TiCp adsorbed on Si-terminated C54-TiSi2(111) | rev-vdW-DF2 | nearest-neighbour Ti_ads–Si_surf distance: 2.59 Å | shortest Ti_ads–Ti_surf distance: 2.79 Å | longest Ti-C bond length in the adsorbate: 2.37 Å | adsorbate C–C bond length: 1.42 Å